Computed values

[LDA] Bi3SbTe6, atomically thin sheet: ionization energy = 5.45 eV